According to r2SCAN+rVV10, AgSb<sub>2</sub>Te<sub>3</sub> (space group Immm) has an average Bader volume of Ag of 21.6 Å3, an average Bader volume of Sb of 26.6 Å3 and an average Bader volume of Te of 32.7 Å3.
At the DFT (r2SCAN) level, Au<sub>3</sub>Ba<sub>3</sub>O (space group C2/m) shows an average Bader volume of Ba of 28.3 Å3, an average Bader volume of Au of 37.2 Å3 and an average Bader volume of O of 16.8 Å3.
At the DFT (r2SCAN) level, Bi<sub>2</sub>IO<sub>4</sub>Y (space group P4/mmm) shows an average Bader volume of Y of 12.2 Å3, an average Bader volume of Bi of 20.4 Å3, an average Bader volume of O of 13.7 Å3 and an average Bader volume of I of 40.1 Å3.
At the r2SCAN+rVV10 level, BaTe<sub>4</sub>Y<sub>2</sub> (space group Pnma) shows an average Bader volume of Ba of 28.6 Å3, an average Bader volume of Y of 16.5 Å3 and an average Bader volume of Te of 46.4 Å3.